DFT results

Within r²SCAN+D4 with the gap of HSE06, with independent particles, Th2PN2H (Cmcm) is found to have a film's extinction coefficient k at 193 nm of 1.91 and a film's refractive index n at 193 nm of 2.02.
Sr2YSb3Te8 (C2/m) was studied in r²SCAN+rVV10, where its theoretical band gap equals 0.9 eV.